DFT results

- Nb at the Σ7 (21-30)[0001] symmetric tilt grain boundary in hcp Ru, substituting for Ru 2.7 Å from the boundary plane, one solute atom per 0.61 nm²: r2SCAN (remark: this method missed its lab check) energy change on moving the solute from a substitutional site in bulk Ru to the segregation site -0.64 eV